1. H interstitial in low-density amorphous InGaZnO4 (4.75 g/cm³), 168-atom sample no. 8: DD-PBE0 + transition-state theory with r²SCAN prefactors (remark: a learned potential made the glass; the activation energy is too high, to judge by measurements) log10 of the diffusivity's Arrhenius prefactor in cm²/s (charge +1, 100 to 400 °C) -1.8